- ordered MoSSe₀.₅Te₀.₅ [P3m1], biaxial ε_∥ = +2.4%, (0001) plane: PET-OMat-S+D3(BJ) (machine-learned potential) average volume per atom 20.1 Å3/atom
- ordered W₀.₇₅Mo₀.₂₅Ge₀.₂₅Si₁.₇₅ [I4mm], biaxial ε_∥ = -3%, (110) plane: PBE calculated VBM–CBM gap 0.00 eV